Simulation summary

KGaF4 in Cmcm
functional: DFT-r2SCAN
energy separation ΔE to the next valence band: 0.00 eV

Ba2SrTe3 in Immm
functional: r²SCAN+rVV10
energy separation ΔE to the next valence band: 0.00 eV

Ba2BeH6 in P-3m1
functional: DFT-r2SCAN
energy separation ΔE to the next valence band: 0.75 eV

TeS2O8 in C2/m
functional: r²SCAN+rVV10
energy separation ΔE to the next valence band: 0.38 eV